Relaxed structures from a DFT study of these cases:
- interstitial N in Os2Al3 (I4/mmm)
- interstitial N next to a vacancy of Al in Os2Al3 (I4/mmm)
- off-center N on Al's site in Os2Al3 (I4/mmm)
- off-center N on Os's site in Os2Al3 (I4/mmm)
- N at a vacancy of Os near Os on Al's site in Os2Al3 (I4/mmm)

They can include metastable forms and reference structures, such as a clean host or a free molecule. Learned potentials proposed many of the starting structures, and made any amorphous part.

A periodic cell (Al146NOs98), relaxed in r2SCAN:
245
Lattice="0 0 -14.1799 10.8683 -10.8683 7.09 -10.8683 -10.8683 -7.09" pbc="T T T"
Al -10.835 -10.835 -21.242
Os -9.309 -12.421 -19.745
Os -9.304 -9.304 -19.748
Al -7.752 -13.978 -18.494
Al -10.853 -10.853 -18.484
Al -7.752 -10.864 -18.494
Al -7.744 -7.744 -18.498
Al -9.304 -12.421 -16.969
Al -6.21 -12.421 -16.956
Al -9.291 -9.291 -16.967
Al -6.207 -9.31 -16.956
Al -6.2 -6.2 -16.954
Os -4.661 -13.975 -15.693
Os -10.854 -10.854 -15.707
Os -7.767 -10.863 -15.695
Os -4.661 -10.867 -15.693
Os -7.754 -7.754 -15.688
Os -4.658 -7.76 -15.689
Os -4.641 -4.641 -15.707
Al -3.108 -15.523 -14.18
Al -9.293 -12.421 -14.202
Al -6.22 -12.421 -14.181
Al -3.108 -12.421 -14.181
Al -9.326 -9.326 -14.177
Al -6.217 -9.32 -14.18
Al -3.108 -9.319 -14.18
Al -6.205 -6.205 -14.181
Al -3.107 -6.202 -14.179
Al -3.139 -3.139 -14.152
Al 0.034 -3.139 -14.152
Os -1.553 -20.177 -12.655
Os -1.553 -17.075 -12.672
Os 1.558 -17.074 -12.67
Os -4.671 -13.971 -12.667
Os -1.553 -13.971 -12.667
Os 1.566 -13.971 -12.667
Os -7.798 -10.868 -12.663
Os -4.671 -10.87 -12.667
Os -1.553 -10.87 -12.667
Os 1.566 -10.87 -12.667
Os -7.779 -7.779 -12.666
Os -4.663 -7.768 -12.67
Os -1.553 -7.766 -12.672
Os 1.558 -7.768 -12.67
Os -4.669 -4.669 -12.658
Os -1.553 -4.665 -12.655
Os 1.564 -4.669 -12.658
Os -1.553 -1.553 -12.617
Al -3.109 -18.62 -11.404
Al 0.004 -18.62 -11.404
Al -3.108 -15.525 -11.405
Al 0.003 -15.525 -11.405
Al 3.112 -15.524 -11.405
Al -9.284 -12.421 -11.367
Al -6.223 -12.421 -11.405
Al -3.109 -12.421 -11.404
Al 0.004 -12.421 -11.404
Al 3.118 -12.421 -11.405
Al -9.342 -9.342 -11.377
Al -6.217 -9.317 -11.405
Al -3.108 -9.317 -11.405
Al 0.003 -9.317 -11.405
Al 3.112 -9.317 -11.405
Al -6.229 -6.229 -11.408
Al -3.109 -6.222 -11.404
Al 0.004 -6.222 -11.404
Al 3.124 -6.229 -11.408
Al -3.121 -3.121 -11.394
Al 0.016 -3.121 -11.394
Al -1.553 -20.172 -9.879
Al -1.553 -17.079 -9.866
Al 1.559 -17.076 -9.866
Al -4.662 -13.973 -9.866
Al -1.553 -13.973 -9.867
Al 1.557 -13.973 -9.866
Al 4.654 -13.978 -9.854
Al -7.76 -10.864 -9.854
Al -4.662 -10.869 -9.866
Al -1.553 -10.868 -9.867
Al 1.557 -10.869 -9.866
Al 4.654 -10.864 -9.854
Al -7.774 -7.774 -9.864
Al -4.664 -7.766 -9.866
Al -1.553 -7.763 -9.866
Al 1.559 -7.766 -9.866
Al 4.668 -7.774 -9.864
Al -4.683 -4.683 -9.877
Al -1.553 -4.67 -9.879
Al 1.577 -4.683 -9.877
Al 4.661 -4.664 -9.866
Al -1.553 -1.553 -9.945
Os 0.006 -18.635 -8.605
Os -3.107 -15.529 -8.604
Os 0.001 -15.529 -8.604
Os 3.108 -15.526 -8.599
Os -6.215 -12.421 -8.597
Os -3.107 -12.421 -8.603
Os 0.002 -12.421 -8.603
Os 3.11 -12.421 -8.597
Os 6.232 -12.421 -8.604
Os -9.332 -9.332 -8.617
Os -6.213 -9.316 -8.599
Os -3.107 -9.313 -8.604
Os 0.001 -9.313 -8.604
Os 3.108 -9.316 -8.599
Os 6.227 -9.332 -8.617
Os -6.219 -6.219 -8.598
Os -3.111 -6.207 -8.605
Os 0.006 -6.207 -8.605
Os 3.114 -6.219 -8.598
Os 6.211 -6.213 -8.599
Os -3.12 -3.12 -8.617
Os 0.015 -3.12 -8.617
Os 3.102 -3.111 -8.605
Al -1.553 -1.553 -7.377
Al -1.553 -20.162 -7.112
Al -1.553 -17.088 -7.091
Al 1.548 -17.085 -7.09
Al -4.655 -13.977 -7.09
Al -1.553 -13.976 -7.091
Al 1.549 -13.977 -7.09
Al 4.667 -13.975 -7.089
Al -7.772 -10.867 -7.089
Al -4.655 -10.865 -7.09
Al -1.553 -10.866 -7.091
Al 1.549 -10.865 -7.09
Al 4.667 -10.867 -7.089
Al 7.73 -10.835 -7.062
Al -7.768 -7.768 -7.091
Al -4.653 -7.757 -7.09
Al -1.553 -7.754 -7.091
Al 1.548 -7.757 -7.09
Al 4.663 -7.768 -7.091
Al 7.761 -7.772 -7.089
Al -1.553 -4.68 -7.112
Al 4.652 -4.653 -7.09
Al -4.647 -4.647 -7.087
Al 1.542 -4.647 -7.087
Os 0 -18.666 -5.573
Os -3.103 -15.54 -5.577
Os -0.002 -15.54 -5.577
Os 3.1 -15.532 -5.58
Os -6.207 -12.421 -5.582
Os -3.103 -12.421 -5.577
Os -0.002 -12.421 -5.577
Os 3.102 -12.421 -5.582
Os 6.204 -12.421 -5.565
Os -6.206 -9.31 -5.58
Os -3.103 -9.302 -5.577
Os -0.002 -9.302 -5.577
Os 3.1 -9.31 -5.58
Os 6.199 -9.304 -5.568
Os -6.194 -6.194 -5.576
Os -3.105 -6.176 -5.573
Os 0 -6.176 -5.573
Os 3.089 -6.194 -5.576
Os 6.205 -6.206 -5.58
Os 3.071 -3.105 -5.573
Os -3.019 -3.019 -5.527
Os -0.086 -3.019 -5.527
Os -0.086 -0.086 -5.527
N -1.553 -1.553 -5.425
Al -1.553 -20.152 -4.277
Al -1.553 -17.091 -4.315
Al 1.551 -17.086 -4.315
Al -4.657 -13.976 -4.315
Al -1.553 -13.978 -4.314
Al 1.551 -13.976 -4.315
Al 4.646 -13.978 -4.314
Al -4.657 -10.866 -4.315
Al -1.553 -10.864 -4.314
Al 1.551 -10.866 -4.315
Al 4.646 -10.864 -4.314
Al 7.748 -10.853 -4.304
Al -4.656 -7.756 -4.315
Al -1.553 -7.751 -4.315
Al 1.551 -7.756 -4.315
Al 4.639 -7.744 -4.318
Al -1.553 -4.69 -4.277
Al 4.651 -4.656 -4.315
Al -4.631 -4.631 -4.287
Al 1.526 -4.631 -4.287
Al 0.005 -18.628 -2.764
Al -3.105 -15.531 -2.776
Al 0 -15.531 -2.776
Al 3.102 -15.532 -2.777
Al -3.105 -12.421 -2.777
Al 0 -12.421 -2.777
Al 3.105 -12.421 -2.776
Al 6.198 -12.421 -2.789
Al -3.105 -9.311 -2.776
Al 0 -9.311 -2.776
Al 3.102 -9.31 -2.777
Al 6.186 -9.291 -2.787
Al -3.11 -6.214 -2.764
Al 0.005 -6.214 -2.764
Al 3.095 -6.2 -2.774
Al 6.205 -6.207 -2.777
Al 3.109 -3.11 -2.764
Al -3.028 -3.028 -2.777
Al -0.078 -3.028 -2.777
Al -0.078 -0.078 -2.777
Os -1.553 -17.083 -1.507
Os 1.552 -17.081 -1.509
Os -1.553 -13.975 -1.513
Os 1.556 -13.975 -1.514
Os 4.661 -13.979 -1.515
Os -1.553 -10.867 -1.513
Os 1.556 -10.867 -1.514
Os 4.661 -10.863 -1.515
Os 7.748 -10.854 -1.527
Os -1.553 -7.759 -1.507
Os 1.552 -7.76 -1.509
Os 4.649 -7.754 -1.508
Os 7.758 -7.767 -1.515
Os 4.655 -4.658 -1.509
Os -1.553 -4.637 -1.514
Os 1.536 -4.641 -1.527
Os 1.532 -1.553 -1.514
Os -1.553 -1.553 -1.314
Al 0.002 -18.64 0.001
Al 0.003 -15.523 0
Al 3.111 -15.522 0
Al 0.003 -12.421 -0.001
Al 3.115 -12.421 -0.001
Al 6.188 -12.421 -0.022
Al 0.003 -9.319 0
Al 3.111 -9.32 0
Al 6.221 -9.326 0.003
Al 0.002 -6.202 0.001
Al 3.1 -6.205 -0.001
Al 6.215 -6.217 0
Al 3.096 -3.107 0.001
Os 4.692 -13.974 1.517
Os 4.692 -10.868 1.517
Os 4.674 -7.779 1.514
Os 7.763 -7.798 1.517
Os 4.663 -4.663 1.51
Os 7.849 -10.954 1.563
Al 6.178 -12.421 2.813
Al 6.237 -9.342 2.803
Al 6.212 -6.217 2.775
Al 7.841 -10.946 4.313
Al 7.758 -7.76 4.326
Os 9.316 -9.337 5.576

A periodic cell (Al147NOs97), relaxed in r2SCAN:
245
Lattice="0 0 -14.1799 10.8683 -10.8683 7.09 -10.8683 -10.8683 -7.09" pbc="T T T"
Al -10.828 -10.828 -21.215
Os -9.298 -9.298 -19.738
Al -7.755 -13.973 -18.489
Al -7.755 -10.869 -18.489
Al -10.847 -10.847 -18.476
Al -7.739 -7.739 -18.486
Al -9.305 -12.421 -16.972
Al -6.204 -12.421 -16.955
Al -9.295 -9.295 -16.962
Al -6.205 -9.311 -16.956
Al -6.186 -6.186 -16.955
Os -7.758 -13.976 -15.698
Os -4.658 -13.974 -15.692
Os -10.864 -10.864 -15.735
Os -7.758 -10.866 -15.698
Os -4.658 -10.868 -15.692
Os -4.656 -7.762 -15.692
Os -7.75 -7.75 -15.69
Os -4.626 -4.626 -15.706
Al -3.109 -15.523 -14.179
Al -9.302 -12.421 -14.204
Al -6.215 -12.421 -14.174
Al -3.106 -12.421 -14.18
Al -9.302 -9.302 -14.191
Al -6.215 -9.32 -14.175
Al -3.109 -9.319 -14.179
Al -6.202 -6.202 -14.184
Al -3.138 -6.222 -14.166
Al -3.145 -3.145 -14.125
Al 0.04 -3.145 -14.125
Os -10.854 -10.854 -12.755
Os -1.553 -17.078 -12.672
Os 1.561 -17.074 -12.664
Os -4.661 -13.972 -12.666
Os -1.553 -13.972 -12.667
Os 1.556 -13.972 -12.666
Os -7.779 -10.873 -12.656
Os -4.661 -10.869 -12.666
Os -1.553 -10.87 -12.667
Os 1.556 -10.869 -12.666
Os -7.778 -7.778 -12.658
Os -4.666 -7.767 -12.664
Os -1.553 -7.764 -12.672
Os 1.561 -7.767 -12.664
Os -1.553 -4.651 -12.667
Os 1.546 -1.553 -12.667
Os -4.676 -4.676 -12.648
Os 1.571 -4.676 -12.648
Os -1.553 -1.553 -12.644
Al -3.104 -18.624 -11.399
Al -0.001 -18.624 -11.399
Al -3.106 -15.525 -11.405
Al 0.001 -15.525 -11.405
Al 3.114 -15.52 -11.401
Al -6.212 -12.421 -11.404
Al -3.106 -12.421 -11.404
Al 0.001 -12.421 -11.404
Al 3.107 -12.421 -11.404
Al -9.366 -9.366 -11.369
Al -6.219 -9.322 -11.401
Al -3.106 -9.317 -11.405
Al 0.001 -9.317 -11.405
Al 3.114 -9.322 -11.401
Al -6.234 -6.234 -11.396
Al -3.104 -6.218 -11.399
Al -0.001 -6.218 -11.399
Al 3.129 -6.234 -11.396
Al -3.126 -3.126 -11.386
Al 0.021 -3.126 -11.386
Al -1.553 -20.173 -9.882
Al -1.553 -17.072 -9.865
Al 1.557 -17.073 -9.866
Al -7.765 -13.966 -9.867
Al -4.658 -13.973 -9.867
Al -1.553 -13.974 -9.866
Al 1.553 -13.973 -9.867
Al 4.66 -13.966 -9.867
Al -7.765 -10.875 -9.867
Al -4.658 -10.868 -9.867
Al -1.553 -10.868 -9.866
Al 1.553 -10.868 -9.867
Al 4.66 -10.875 -9.867
Al -7.788 -7.788 -9.865
Al -4.662 -7.769 -9.866
Al -1.553 -7.769 -9.865
Al 1.557 -7.769 -9.866
Al 4.682 -7.788 -9.865
Al -4.678 -4.678 -9.872
Al -1.553 -4.668 -9.882
Al 1.573 -4.678 -9.872
Al 4.663 -4.662 -9.866
Al -1.553 -1.553 -9.904
Os -3.107 -18.627 -8.608
Os 0.002 -18.627 -8.608
Os -3.106 -15.526 -8.602
Os 0.001 -15.526 -8.602
Os 3.106 -15.524 -8.602
Os -6.199 -12.421 -8.601
Os -3.103 -12.421 -8.603
Os -0.002 -12.421 -8.603
Os 3.094 -12.421 -8.601
Os -9.347 -9.347 -8.616
Os -6.212 -9.317 -8.602
Os -3.106 -9.316 -8.602
Os 0.001 -9.316 -8.602
Os 3.106 -9.317 -8.602
Os 6.242 -9.347 -8.616
Os -6.224 -6.224 -8.6
Os -3.107 -6.215 -8.608
Os 0.002 -6.215 -8.608
Os 3.118 -6.224 -8.6
Os 6.212 -6.212 -8.602
Os -3.11 -3.11 -8.645
Os 0.005 -3.11 -8.645
Os -9.274 -12.421 -8.539
Os 6.169 -12.421 -8.539
Al -1.553 -1.553 -7.188
Al -1.553 -20.17 -7.114
Al -1.553 -17.083 -7.084
Al 1.548 -17.083 -7.085
Al -4.655 -13.977 -7.089
Al -1.553 -13.974 -7.09
Al 1.55 -13.977 -7.089
Al 4.646 -14.006 -7.076
Al -4.655 -10.865 -7.089
Al -1.553 -10.868 -7.09
Al 1.55 -10.865 -7.089
Al -7.751 -10.836 -7.076
Al 4.646 -10.836 -7.076
Al -7.772 -7.772 -7.094
Al -4.654 -7.759 -7.085
Al -1.553 -7.759 -7.084
Al 1.548 -7.759 -7.085
Al 4.666 -7.772 -7.094
Al 7.73 -7.751 -7.076
Al -4.672 -4.672 -7.101
Al -1.553 -4.672 -7.114
Al 1.566 -4.672 -7.101
Al 4.654 -4.654 -7.085
Al 7.723 -10.828 -7.035
Os -3.119 -3.119 -5.665
Os 0.014 -3.119 -5.665
Os -0.004 -18.648 -5.566
Os -3.104 -15.529 -5.576
Os -0.001 -15.529 -5.576
Os 3.101 -15.534 -5.574
Os -6.21 -12.421 -5.582
Os -3.104 -12.421 -5.577
Os -0.002 -12.421 -5.577
Os 3.105 -12.421 -5.582
Os 6.217 -12.421 -5.577
Os -6.206 -9.308 -5.574
Os -3.104 -9.313 -5.576
Os -0.001 -9.313 -5.576
Os 3.101 -9.308 -5.574
Os 6.192 -9.298 -5.559
Os 9.316 -9.322 -5.577
Os -6.195 -6.195 -5.568
Os -3.101 -6.194 -5.566
Os -0.004 -6.194 -5.566
Os 3.09 -6.195 -5.568
Os 6.202 -6.206 -5.574
Os 3.089 -3.101 -5.566
Al -1.553 -1.553 -4.594
Al -1.553 -17.08 -4.314
Al 1.546 -17.087 -4.311
Al -4.657 -13.974 -4.315
Al -1.553 -13.975 -4.314
Al 1.552 -13.974 -4.315
Al 4.65 -13.973 -4.309
Al -4.657 -10.868 -4.315
Al -1.553 -10.867 -4.314
Al 1.552 -10.868 -4.315
Al 4.65 -10.869 -4.309
Al 7.742 -10.847 -4.296
Al -4.652 -7.754 -4.311
Al -1.553 -7.761 -4.314
Al 1.546 -7.754 -4.311
Al 4.634 -7.739 -4.306
Al 4.649 -4.652 -4.311
Al -4.608 -4.608 -4.279
Al -1.553 -4.611 -4.311
Al 1.502 -4.608 -4.279
Al 1.505 -1.553 -4.311
Al -3.098 -18.633 -2.777
Al -0.007 -18.633 -2.777
Al -3.105 -15.526 -2.777
Al 0 -15.526 -2.777
Al 3.1 -15.53 -2.776
Al -3.106 -12.421 -2.776
Al 0 -12.421 -2.776
Al 3.099 -12.421 -2.775
Al 6.2 -12.421 -2.792
Al -3.105 -9.316 -2.777
Al 0 -9.316 -2.777
Al 3.1 -9.311 -2.776
Al 6.19 -9.295 -2.782
Al -3.098 -6.209 -2.777
Al -0.007 -6.209 -2.777
Al 3.081 -6.186 -2.775
Al 6.206 -6.205 -2.776
N -1.553 -1.553 -2.772
Al -2.933 -2.933 -2.632
Al -0.172 -2.933 -2.632
Al -0.172 -0.172 -2.632
Os 7.758 -10.864 -1.555
Os -1.553 -17.067 -1.511
Os 1.551 -17.08 -1.512
Os -1.553 -13.971 -1.513
Os 1.553 -13.974 -1.512
Os 4.653 -13.976 -1.518
Os -1.553 -10.87 -1.513
Os 1.553 -10.868 -1.512
Os 4.653 -10.866 -1.518
Os -1.553 -7.775 -1.511
Os 1.551 -7.762 -1.512
Os 4.645 -7.75 -1.51
Os 4.657 -4.656 -1.512
Os 1.521 -4.626 -1.526
Os -1.553 -20.143 -1.449
Os -1.553 -4.699 -1.449
Al 0.033 -18.62 0.014
Al 0.003 -15.523 0.001
Al 3.11 -15.522 0.005
Al 0.001 -12.421 0
Al 3.11 -12.421 0.006
Al 6.197 -12.421 -0.025
Al 0.003 -9.319 0.001
Al 3.11 -9.32 0.005
Al 6.197 -9.302 -0.011
Al 0.033 -6.222 0.014
Al 3.097 -6.202 -0.004
Al 6.215 -6.215 0.005
Al 3.117 -3.138 0.014
Os 7.749 -10.854 1.425
Os 4.674 -13.969 1.524
Os 4.674 -10.873 1.524
Os 4.673 -7.778 1.522
Os 7.767 -7.779 1.524
Os 4.662 -4.666 1.516
Al 6.258 -12.421 2.779
Al 6.261 -9.366 2.811
Al 9.316 -9.363 2.779
Al 6.217 -6.219 2.779
Al 7.935 -11.04 4.458

A periodic cell (Al146NOs98, net moment 1.3 μB), relaxed in r2SCAN:
245
Lattice="0 0 -14.1799 10.8683 -10.8683 7.09 -10.8683 -10.8683 -7.09" pbc="T T T"
Al -7.923 -11.05 -18.62
Al -6.251 -12.425 -16.952
Al -9.312 -9.359 -16.96
Al -6.261 -9.366 -16.991
Al -6.214 -6.217 -16.956
Os -4.671 -13.972 -15.703
Os -4.671 -10.872 -15.703
Os -7.765 -7.778 -15.703
Os -4.671 -7.778 -15.705
Os -4.663 -4.666 -15.69
Os -7.745 -10.853 -15.605
Al -0.017 -18.601 -14.189
Al -3.106 -15.524 -14.183
Al -6.191 -12.419 -14.157
Al -3.108 -12.423 -14.186
Al -6.192 -9.301 -14.171
Al -3.109 -9.316 -14.186
Al -0.004 -9.314 -14.181
Al -6.213 -6.218 -14.187
Al -3.09 -6.201 -14.177
Al -0.034 -6.22 -14.194
Al -3.114 -3.113 -14.189
Os 1.529 -20.165 -12.725
Os -1.554 -17.086 -12.663
Os 1.556 -17.074 -12.665
Os -4.651 -13.976 -12.662
Os -1.554 -13.977 -12.667
Os 1.554 -13.974 -12.664
Os -4.651 -10.866 -12.664
Os -1.552 -10.867 -12.67
Os 1.552 -10.87 -12.669
Os -7.756 -7.754 -12.667
Os -1.551 -7.758 -12.666
Os 1.552 -7.774 -12.669
Os -4.642 -7.75 -12.67
Os -4.654 -4.657 -12.675
Os 1.552 -4.701 -12.731
Os -1.517 -4.608 -12.652
Os -7.757 -10.863 -12.629
Al 0.182 -2.945 -11.53
Al 2.939 -2.939 -11.548
Al 0.197 -0.197 -11.542
Al 0.007 -18.626 -11.394
Al 3.102 -18.623 -11.396
Al -3.101 -15.53 -11.401
Al 0 -15.527 -11.404
Al 3.107 -15.528 -11.404
Al -6.199 -12.421 -11.395
Al -3.099 -12.42 -11.404
Al -0.001 -12.421 -11.406
Al 3.106 -12.42 -11.404
Al -6.188 -9.296 -11.404
Al -3.1 -9.313 -11.402
Al 0 -9.316 -11.403
Al 3.105 -9.316 -11.403
Al -6.199 -6.199 -11.411
Al -3.079 -6.182 -11.405
Al 0.006 -6.208 -11.403
Al 3.098 -6.21 -11.403
N 1.572 -1.572 -11.378
Al -1.547 -17.083 -9.865
Al 1.555 -17.077 -9.863
Al -4.655 -13.969 -9.869
Al -1.552 -13.973 -9.865
Al 1.552 -13.974 -9.868
Al 4.658 -13.976 -9.867
Al -4.658 -10.869 -9.867
Al -1.551 -10.868 -9.864
Al 1.553 -10.867 -9.865
Al 4.659 -10.867 -9.867
Al -7.743 -10.847 -9.896
Al -1.547 -7.756 -9.871
Al 1.553 -7.763 -9.866
Al 4.654 -7.754 -9.87
Al -4.641 -7.743 -9.871
Al -4.652 -4.654 -9.866
Al -1.502 -4.607 -9.901
Al 1.556 -4.617 -9.862
Al 4.612 -4.612 -9.901
Al -1.509 -1.556 -9.87
Al 1.565 -1.565 -9.568
Os 0.004 -18.649 -8.617
Os -3.103 -15.53 -8.605
Os 0.001 -15.527 -8.603
Os 3.106 -15.527 -8.603
Os -6.234 -12.422 -8.604
Os -3.109 -12.42 -8.598
Os 0.001 -12.42 -8.601
Os 3.107 -12.422 -8.608
Os 6.214 -12.423 -8.61
Os -6.21 -9.302 -8.616
Os -3.105 -9.309 -8.608
Os 0.001 -9.314 -8.601
Os 3.111 -9.313 -8.605
Os 6.216 -9.307 -8.609
Os -6.202 -6.205 -8.6
Os -3.091 -6.197 -8.615
Os 0.003 -6.198 -8.613
Os 3.103 -6.198 -8.613
Os 6.201 -6.201 -8.611
Os -3.091 -3.104 -8.613
Os -0.015 -3.123 -8.515
Os 3.129 -3.129 -8.506
Al 1.552 -20.169 -7.067
Al -1.549 -17.081 -7.096
Al 1.552 -17.083 -7.097
Al -4.646 -14.003 -7.103
Al -1.551 -13.978 -7.09
Al 1.554 -13.971 -7.091
Al 4.657 -13.967 -7.092
Al -1.554 -10.864 -7.091
Al 1.558 -10.869 -7.09
Al 4.655 -10.868 -7.09
Al 7.733 -10.851 -7.099
Al -7.776 -10.85 -7.13
Al -4.648 -10.835 -7.104
Al -7.755 -7.754 -7.099
Al -4.667 -7.778 -7.087
Al -1.552 -7.759 -7.096
Al 1.555 -7.76 -7.096
Al 4.656 -7.762 -7.093
Al 7.779 -7.779 -7.083
Al -4.65 -4.656 -7.097
Al -1.568 -4.677 -7.081
Al 1.551 -4.677 -7.067
Al 4.68 -4.68 -7.079
Al 1.555 -1.555 -6.989
Os -0.003 -18.626 -5.572
Os -3.107 -15.525 -5.577
Os -0.001 -15.525 -5.58
Os 3.108 -15.523 -5.582
Os -6.167 -12.421 -5.641
Os -3.094 -12.42 -5.579
Os 0.001 -12.42 -5.58
Os 3.106 -12.422 -5.574
Os 6.206 -12.425 -5.575
Os 9.297 -12.397 -5.635
Os -6.26 -9.351 -5.562
Os -3.111 -9.317 -5.576
Os -0.001 -9.316 -5.58
Os 3.109 -9.314 -5.577
Os 6.218 -9.314 -5.573
Os 9.341 -9.341 -5.562
Os -6.211 -6.214 -5.585
Os -3.119 -6.226 -5.58
Os -0.002 -6.217 -5.574
Os 3.107 -6.217 -5.572
Os 6.224 -6.224 -5.58
Os -3.115 -3.113 -5.577
Os -0.006 -3.112 -5.539
Os 3.118 -3.118 -5.543
Al 1.561 -20.162 -4.302
Al -1.56 -17.071 -4.318
Al 1.555 -17.069 -4.32
Al -4.659 -13.966 -4.313
Al -1.552 -13.974 -4.313
Al 1.552 -13.974 -4.314
Al 4.66 -13.975 -4.314
Al 7.755 -13.97 -4.307
Al -4.66 -10.874 -4.314
Al -1.552 -10.868 -4.313
Al 1.552 -10.868 -4.316
Al 4.659 -10.868 -4.314
Al 7.758 -10.875 -4.304
Al -4.686 -7.789 -4.315
Al -1.556 -7.768 -4.312
Al 1.551 -7.769 -4.314
Al 4.662 -7.767 -4.311
Al 7.776 -7.776 -4.299
Al -4.669 -4.669 -4.321
Al -1.572 -4.68 -4.314
Al 1.552 -4.669 -4.305
Al 4.684 -4.684 -4.312
Al 1.568 -1.568 -4.288
Al -0.007 -18.618 -2.79
Al 3.123 -18.607 -2.794
Al -3.114 -15.523 -2.78
Al -0.001 -15.527 -2.777
Al 3.108 -15.526 -2.777
Al -3.105 -12.421 -2.776
Al -0.001 -12.421 -2.775
Al 3.106 -12.42 -2.778
Al 6.209 -12.423 -2.773
Al 9.366 -9.366 -2.819
Al -3.112 -9.322 -2.781
Al 0 -9.317 -2.774
Al 3.105 -9.317 -2.775
Al 6.214 -9.321 -2.775
Al -3.125 -6.227 -2.781
Al 0.001 -6.21 -2.777
Al 3.1 -6.213 -2.779
Al 6.23 -6.23 -2.776
Al -0.021 -3.126 -2.806
Al 3.141 -3.141 -2.808
Os 1.553 -20.174 -1.542
Os -1.561 -17.085 -1.519
Os 1.554 -17.082 -1.52
Os -1.556 -13.979 -1.515
Os 1.553 -13.976 -1.518
Os 4.658 -13.974 -1.513
Os -1.554 -10.869 -1.511
Os 1.552 -10.869 -1.511
Os 4.659 -10.869 -1.513
Os 7.781 -10.873 -1.527
Os -1.559 -7.764 -1.518
Os 1.552 -7.759 -1.508
Os 4.662 -7.766 -1.515
Os 7.777 -7.777 -1.522
Os -1.567 -4.659 -1.526
Os 4.674 -4.674 -1.526
Os 1.553 -4.634 -1.514
Os 1.548 -1.548 -1.534
Os 10.856 -10.856 -1.428
Al 0 -15.523 0
Al 3.099 -15.525 -0.002
Al 0 -12.426 0
Al 3.103 -12.423 -0.001
Al 6.214 -12.421 -0.007
Al 9.301 -12.42 0.023
Al 3.109 -9.317 0
Al 6.213 -9.319 -0.006
Al 9.304 -9.304 0.007
Al 3.135 -6.223 -0.013
Al 6.202 -6.202 0.006
Al -0.019 -3.093 -0.04
Al 3.138 -3.138 -0.047
Os 0.034 -0.034 0.001
Os 4.655 -13.976 1.508
Os 4.657 -10.867 1.51
Os 7.758 -10.865 1.518
Os 4.656 -7.761 1.513
Os 7.752 -7.752 1.509
Os 4.628 -4.628 1.527
Os 10.867 -10.867 1.559
Al 6.201 -12.423 2.77
Al 9.293 -12.429 2.788
Al 6.203 -9.309 2.772
Al 9.297 -9.297 2.774
Al 6.188 -6.188 2.776
Al 7.738 -13.991 4.296
Al 7.75 -10.861 4.3
Al 10.86 -10.86 4.271
Al 7.748 -7.748 4.307
Os 9.306 -12.421 5.548
Os 9.342 -9.342 5.594
